At the HSEsol level, the (112̄0) facet of InBiSe₂ (space group R3m) (t_film = 6.3 Å) shows an E_vac − E_CBM of 3.73 eV.
According to r²SCAN, a neutral barium interstitial (Baᵢ) in K₂BaThS₄ (space group P2/m) (32 atoms/cell) (remark: doubtful: the moment doesn't fit the electron count, so bands are partly filled on this k-mesh) has a theoretical largest E_g near the Fermi energy of 2.509 eV and a theoretical energy of the lowest unoccupied state relative to the highest occupied state of 0.000 eV.
At the TASK level, the (100) surface of YScInN3 (space group P4/nmm) (9.9 Å film) shows a theoretical E_g^dir of 1.231 eV.
At the r2SCAN+rVV10 level, a neutral selenium vacancy (VSe) (next to 3 Sc) in ScGeSbSe₄ (space group R3m) (28 atoms/cell) shows a density of electronic states g(E) within roughly 0.4 eV on either side of the Fermi level of 0.264 states/eV per atom.